According to DFT-PBEsol, the (11-20) surface of V3CrAl2C2 in P3m1 (5.7 Å film) has a surface energy of 3.1 J m⁻².

According to DFT (LDA), the (100) face of tetragonal InNi$_2$La$_2$ in #127 (11.3 Å thick film) has a work function of 2.9 eV.

At the DFT-PBEsol level, a (100)-oriented HoRu2Ge2 surface in I4/mmm (4.2 Å thick) shows a net spin moment of 0.9 μB/atom.

At the DFT (LDA) level, a neutral Ge-on-Sc antisite defect (GeSc) (next to 2 As, 1 Ge and 3 Te) in triclinic Sc$_6$GeAs$_2$Te$_3$ in #2 (36-atom supercell, elemental reference states) (remark: doubtful: it includes the strain energy of another functional's geometry) shows a defect formation enthalpy ΔH$_f$ of 2.7 eV.

According to hybrid DFT (HSE06), the (100) face of tetragonal FeRuLaP$_2$ in #119 (3.9 Å thick film) has a net spin moment of 0.6 μB/atom.

At the hybrid DFT (HSE06) level, the (110) face of monoclinic In$_5$Rh$_2$ in #12 (11.1 Å thick film) shows a work function of 4.2 eV.

According to hybrid DFT (HSE06), Pb incorporated on the In sublattice (PbIn) in tetragonal InAu$_2$Hf$_2$ in #136 (1 in every 8 substituted) has an electronic density of states near the Fermi level (within about 0.4 eV) of 0.434 states/eV per atom.

According to DFT-PBEsol, the (001) face of orthorhombic LaCaSi$_2$ in #63 (6.6 Å thick film) has a calculated energy band gap of 0.0 eV.

According to PET-OMat-S (machine-learned potential), monoclinic Pb$_6$SSe$_3$Te$_2$ in #12 has a ΔH$_f$ of -0.5 eV/atom.

According to hybrid DFT (HSE06), a neutral vacancy on the Si sublattice (VSi) in tetragonal Au$_2$NpSi$_2$ in #139 (25-atom supercell, elemental reference states) (remark: doubtful: it includes the strain energy of another functional's geometry) has a defect formation enthalpy ΔH$_f$ of 1.3 eV.

According to PET-MAD-S 1.6 (machine-learned potential), Nb5Ag in P2/m has an atomic volume of 18 Å^3/atom.

At the PET-MAD-S 1.6 (machine-learned potential) level, monoclinic Pd$_4$PtRh in #12 shows a ΔH$_f$ of 0.0 eV/atom.

According to DFT-PBEsol, La6RuTe5 in C2/m has a ΔH$_f$ of -1.3 eV/atom.

According to DFT-PBEsol, the (110) face of orthorhombic ZrCuTlSe$_3$ in #63 (11.0 Å thick film) has a surface energy of 0.5 J m⁻².

According to hybrid DFT (HSE06), Fe incorporated on the Si sublattice (FeSi) in chalcopyrite MgSiAs$_2$ in #122 (1 in every 8 substituted) (remark: doubtful: it includes the strain energy of another functional's geometry) has a substitution energy of 1.7 eV.

At the N12 level, a neutral Se self-interstitial (Se$_\text{i}$) in 2H-VSe$_2$ in #194 (calculated in a cell of 24 atoms) shows a calculated energy of the lowest unoccupied state relative to the highest occupied state of 0.000 eV.

According to HSE06+D3, monoclinic GaBNP in #12 has a calculated E$_g$ (direct) of 2.817 eV.

According to DFT-PBEsol, the (100) face of monoclinic ordered Ga$_{0.6}$Al$_{0.4}$Sb in #5 (9.7 Å thick film) has a VBM depth below vacuum of 4.8 eV.

According to DFT-PBEsol, the (010) face of orthorhombic Mn$_6$V$_5$Si in #65 (12.0 Å thick film) (remark: doubtful) has a nearest-neighbor distance averaged over all atoms of 2.401 Å, a geometric slab thickness excluding atomic radii of 10.10 Å and a shortest interatomic contact of 2.362 Å.

At the DFT (r2SCAN) level, orthorhombic AlGaBAs$_3$ in #44 (remark: doubtful) shows an electron effective mass m* of 0.18 m_e.

According to PET-OMAD-S (machine-learned potential), orthorhombic Sc$_4$CS$_3$ in #65 has a ΔH$_f$ of -1.8 eV/atom.

At the PET-OMat-S (machine-learned potential) level, monoclinic Ag$_2$GeTe$_3$ in #8 shows an atomic volume of 32 Å^3/atom.

According to hybrid DFT (HSE06), a neutral Mg self-interstitial (Mg$_\text{i}$) in monoclinic InMgF$_5$ in #15 (calculated in a cell of 28 atoms) has a calculated widest DOS gap near the Fermi level E$_F$ of 3.649 eV and a calculated energy of the lowest unoccupied state relative to the highest occupied state of 3.649 eV.

At the DFT-PBEsol level, Pb substituting for Ti in TiCo in Pm-3m (1 in 16) (remark: doubtful) shows a total magnetization of the cell of 11.48 μ_B.